An O atom (bonded to 1 In and 4 Zn; 1.79 Å from the defect) at an O vacancy holding two H (charge +2; as one H on metal and a hydroxyl; the missing O was bonded to 2 In and 2 Zn; nearest metals Zn at 1.8 Å, In at 2.4 Å, In at 2.4 Å, Zn at 2.8 Å and Zn at 3.6 Å) in amorphous In-Zn oxide (In:Zn = 1:5) was studied in r²SCAN (remark: not checked against measurements; a learned potential made the glass; without the cell's charged background, about 0.2 eV higher per unit of positive charge; with the core hole its sign may differ), where its initial-state O 1s binding-energy shift (relative to its element's mean in the defect-free film) equals 0.28 eV and its initial-state O 1s binding-energy shift (relative to the same atom without the defect) equals 0.27 eV.
an iron adatom on hafnium (0001) was studied in GGA-PBEsol (remark: functionals disagree on its spin), where its distance to the nearest Hf atom (at the easiest hop's saddle) equals 2.41 Å, its height above the clean surface's outermost atom (at the easiest hop's saddle) equals 1.65 Å and its magnitude of its Hirshfeld spin moment (at the easiest hop's saddle) equals 1.10 μB.
The (Cl$_{\mathrm{C}}$ + Al$_{\mathrm{Si}}$) complex in 4H-SiC in No. 186 (4H polytype, charge +1, spin 1/2, on the hexagonal site of C and the hexagonal site of Si, about Cs symmetry, nucleus: Si with 4 C at 1.89 to 1.91 Å and 1 Si at 2.64 Å, 2.64 Å from the atom with the most spin) was studied in PBEsol on HSE06 geometries, where its net spin on the atom (in its Voronoi cell) equals 0.045 electrons.
Within rev-vdW-DF2, H$_2$ on NH-precovered Rh(111) (7.9 NH/nm²) (1.01 nm² cell) (remark: this method missed its lab check on clean surfaces; it may split as it lands; it binds differently on the clean surface) is found to have a change in adsorption energy from the clean surface (positive if weaker) of 0.36 eV.
Within harmonic transition-state theory on rev-vdW-DF2, the reaction CoCp2* → Co(cyclo[CCHCHCHCH])(Cp)* + H* on Co/Si-terminated CoSi(100) precovered with 6.4 Cl per nm² (1.56 nm² cell) (remark: this method missed its lab check on clean surfaces' barriers; includes a transfer of charge that depends on the cell, and is probably overstated; may be too fast, as any rise to the separated fragments isn't counted) is found to have a log10 of the forward rate constant in s⁻¹ (200 °C) of 5.4, a log10 of the forward rate constant in s⁻¹ (300 °C) of 6.6 and a log10 of the forward rate constant in s⁻¹ (400 °C) of 7.4.
The etch step *GeBr2 + HBr(g) → *GeBr2-Br + H (on 1 O) (HBr splitting its H-Br bond; once the site has reacted with 2 HBr) on clean (110) face of GeO$_2$ in the tetragonal rutile structure (1.07 nm² cell) was studied in r2SCAN+rVV10 (remark: not checked against measurements; sensitive to the slab's thickness), where its adsorption energy before reaction (negative if bound) equals -0.54 eV.
Within harmonic transition-state theory on r2SCAN+rVV10//rev-vdW-DF2, the reaction Al(C2H5)(dmap)* → Al(dmap)* + C2H5* on Al-terminated NiAl(100) (dmap: 1-dimethylamino-2-propoxide) (remark: the same calculation in rev-vdW-DF2 missed its lab check on barriers; the barrier may be far too high, as the path may not begin at the reactant's lowest pose; no saddle, as the path falls straight to the products) is found to have a log10 of the forward rate constant in s⁻¹ (200 °C) of 9.8, a log10 of the forward rate constant in s⁻¹ (300 °C) of 10.2, a log10 of the forward rate constant in s⁻¹ (400 °C) of 10.5 and a log10 of the backward rate constant in s⁻¹ (300 °C, per site at unit coverages) of 6.9.
Within r²SCAN, an O atom (bonded to 2 In and 2 Zn; 3.15 Å from the defect) at an O vacancy (charge +2; the missing O was bonded to 3 In; nearest metals In at 2.3 Å, In at 2.4 Å, In at 2.5 Å, Zn at 3.2 Å and In at 3.4 Å) in amorphous In-Ga-Zn oxide (In:Ga:Zn = 2:1:2) (remark: not checked against measurements; a learned potential made the glass; includes a lasting rearrangement of the glass; without the cell's charged background, about 0.2 eV higher per unit of positive charge; with the core hole its sign may differ) is found to have an initial-state O 1s binding-energy shift (relative to its element's mean in the defect-free film) of 0.17 eV and an initial-state O 1s binding-energy shift (relative to the same atom without the defect) of 0.28 eV.
antimony at the [1$\bar{1}$0] tilt Σ3 (111) symmetric coincidence-site-lattice grain boundary in BCC Mo (one solute atom per 0.69 nm²) was studied in r²SCAN (remark: not checked against measurements), where its free-surface segregation energy from a substitutional site in bulk Mo (negative if bound) (solute at its most stable site on either fracture surface) equals -3.23 eV.
A surface O atom (bonded to 2 H and Ga; donating an H bond to O; 0.2 Å below the adsorbate-free surface's top heavy atom) beside reacted HCOOH (split into CHO2 (on Ga) and H (on O)) on hydroxylated β-Ga$_2$O$_3$(010) (5.8 terminal OH/nm², 5.8 bridging OH/nm²) (coverage 0.73 per nm²) was studied in PBEsol ΔSCF on r2SCAN+rVV10 geometries (remark: its lab check passed, but had no case like this; other products may be lower), where its core-level O 1s binding energy (from the vacuum level of the adsorbate-free surface, calibrated to one measured line) equals 538.38 eV and its core-level O 1s binding-energy shift (relative to the substrate's own line) equals 2.61 eV.
Within GGA-PBEsol, PtCoO2 in R-3m (delafossite structure, in shear on (0001) along [0-110], other stresses relaxed) is found to have a true shear stress (at 38.5% shear strain) of 28.1 GPa.
Within r2SCAN+rVV10, a wurtzite Zn$_{0.67}$Mg$_{0.33}$O(0001) film sandwiched between Rh-terminated RhAl(001) electrodes under short-circuit conditions (8 cation planes thick, ordered alloy with zigzag chains of the rarer cation, CsCl-type RhAl strained to fit the film, abrupt single-domain model, at the interface that the polarization points away from) (remark: not checked against measurements; the electrode is strained by up to 5.8%) is found to have an areal density of contacts from the film's Mg to the electrode's Rh of 8.6 per nm², a shortest length of contacts from the film's Mg to the electrode's Rh of 2.89 Å and a mean length of contacts from the film's Mg to the electrode's Rh of 3.14 Å.
Within r²SCAN, a Ga atom (bonded to 4 O; 3.71 Å from the defect) at an O vacancy with one H 2.1 Å away (charge -1; as H on metal; the missing O was bonded to 2 In, 1 Ga and 1 Zn; the metals nearest to the vacant site are In at 1.3 Å, In at 2.1 Å, Ga at 2.3 Å, Zn at 2.7 Å and Ga at 3.4 Å) in InGaZnO$_4$ (amorphous, quench rate = 3 K/ps) (remark: not checked against measurements; a learned potential made the glass; metals trap two of the electrons, and in HSE06 such forms are almost never as stable as charge +1; without the cell's charged background, about 0.2 eV higher per unit of positive charge; with the core hole its sign may differ) is found to have an initial-state Ga 1s binding-energy shift (relative to its element's mean in the defect-free film) of 0.11 eV and an initial-state Ga 1s binding-energy shift (relative to the same atom without the defect) of 0.20 eV.
Within r2SCAN+rVV10, an isolated Mo adatom on Ta(110) with 25% Ge in the top layer (remark: probably depends on the cell's size; the clean slab's structure differs between functionals; the added element's arrangement is assumed) is found to have a distance to the nearest Ta atom (at the easiest hop's saddle) of 2.37 Å, a height above the clean surface's outermost atom (at the easiest hop's saddle) of 1.80 Å, a Bader charge (at the easiest hop's saddle) of -0.31 e and a magnitude of its Hirshfeld spin moment (at the easiest hop's saddle) of 1.35 μB.
Within rev-vdW-DF2, the reaction Al(N(CH3)2)2(Me-amd)* → Al(N(CH3)2)(Me-amd)* + N(CH3)2* on Al/Ru-terminated RuAl(110) (Me-amd: N,N'-dimethylacetamidinate) (remark: this method missed its lab check) is found to have an activation barrier from the adsorbed reactant of 0.52 eV and an energy of the transition state relative to the gas-phase reactant of -2.16 eV.
Within r2SCAN+rVV10, Si$_2$H$_6$ adsorbed on low-cristobalite SiO$_2$(101) with a surface F density of 4.9 nm⁻² (coverage 0.61 per nm², intact) (remark: not checked against measurements) is found to have an adsorption energy (negative if bound) of -0.31 eV.
Hf$_{0.5}$Zr$_{0.5}$O$_2$:Ag (6.25 cat%) in the monoclinic P21/c phase with compensating V_O on 4.69% of sites (stress-free, one quasi-random Hf15Zr15Ag2O61 cell) was studied in r2SCAN+rVV10, where its mean static permittivity (at fixed strain) equals 17.8, its lowest principal static permittivity (at fixed strain) equals 15.2, its middle principal static permittivity (at fixed strain) equals 18.7 and its highest principal static permittivity (at fixed strain) equals 19.5.
Within harmonic transition-state theory on optB88-vdW//rev-vdW-DF2, the reaction RhCl(CO)2* → RhCl(CO)* + CO* on Si-terminated MnP-type RhSi(011) (axes b < a < c) precovered with 7.6 I per nm² (1.58 nm² cell) (remark: the same calculation in rev-vdW-DF2 missed its lab check on clean surfaces' barriers; the layer rearranges into a higher form than its reference, and a lower one may exist; may be too fast, as any rise to the separated fragments isn't counted) is found to have a log10 of the forward rate constant in s⁻¹ (200 °C) of -3.6, a log10 of the forward rate constant in s⁻¹ (300 °C) of -1.1, a log10 of the forward rate constant in s⁻¹ (400 °C) of 0.7 and a log10 of the reaction probability per collision from the gas (300 °C, if the layer doesn't block it) of -6.3.
Within r2SCAN with HSE06 band edges, the Rh$_{\mathrm{Y}}$ defect in YAl$_3$N$_4$ in No. 8 (an ordered alloy) (remark: less sure for a partly filled d or f shell; a charge may not be stable; the host's gap may be too narrow) is found to have a transition level above valence band (-1/-2) of 3.46 eV and a transition level below conduction band (-1/-2) of 0.25 eV.
V_Ge near the Al$_2$O$_3$/Ge(001) interface (3.3 Å into the Ge from interface 1, the upper (001) face of Ge against Al2O3, at a site bonded to 4 Ge) was studied in r²SCAN (remark: one site in one model; includes a wider rearrangement of the stack; the defect moves or rebonds away from this site; its rebonding leaves an atom further out short of a bond; not converged with the cell's size; a charge may be bound only by the small cell; the same calculation in HSE06 missed its lab check), where its transition level above valence band of Ge (0/-1) equals 0.22 eV.
Within HSE, the Ir$_{\mathrm{Si}}$ defect in zinc-blende Si$_{0.5}$Ge$_{0.5}$ (an ordered alloy, charge 0, spin 1/2, about C3v symmetry, nucleus: Si with 4 Ge at 2.39 to 2.40 Å, 4.03 Å from the atom with the most spin, mean of 3 alike) (remark: the isotropic part lacks core polarization) is found to have a principal ²⁹Si hyperfine value (smallest in size) of -39.2 MHz, a principal ²⁹Si hyperfine value (middle in size) of -40.4 MHz and a principal ²⁹Si hyperfine value (largest in size) of -56.3 MHz.
Within r2SCAN on r2SCAN+rVV10 geometries, a surface O atom (bonded to Hf, and to Si of the adsorbate; level with the adsorbate-free surface's top heavy atom) beside the adsorbed product of the step O-SiH2(NHtBu)* + H2O → O-SiH2(OH)* + tBuNH2 (earlier: SiH2(NHtBu)2 binds at O-H and loses NHtBu as tBuNH2) on hydroxylated monoclinic HfO$_2$($\bar{1}$11) surface (2.3 terminal OH/nm², 2.3 bridging OH/nm²) (coverage 0.76 per nm²) (remark: the product may have lower forms) is found to have a Bader charge of O (ground state) of -1.47 e and a Bader charge of O (with the core hole, counting its charge) of -0.84 e.
Within binary-encounter-Bethe (BEB) theory on G0W0 levels//ωB97X-D3(BJ), gaseous FeOCl (name: chlorooxoiron) (remark: not checked against measurements; a ground state's spin is unsure) is found to have a total electron-impact ionization cross section at 100 eV of 8.14 Å², a total electron-impact ionization cross section at 200 eV of 6.98 Å², a total electron-impact ionization cross section at 500 eV of 4.42 Å² and a total electron-impact ionization cross section at 1000 eV of 2.78 Å².
Within PBEsol on HSE06 geometries, the (In$_{\mathrm{Si}}$ + Au$_{\mathrm{Si}}$) complex in Si (charge -1, spin 1/2, about Cs symmetry, nucleus: Si with 3 Si at 2.32 to 2.35 Å and 1 Au at 2.35 Å, 4.13 Å from the atom with the most spin) (remark: rough, as it's sensitive to the k-mesh; the isotropic part lacks core polarization) is found to have an isotropic ²⁹Si hyperfine coupling a of 11.8 MHz and an axial ²⁹Si hyperfine coupling b (A∥ = a + 2b) of 0.50 MHz.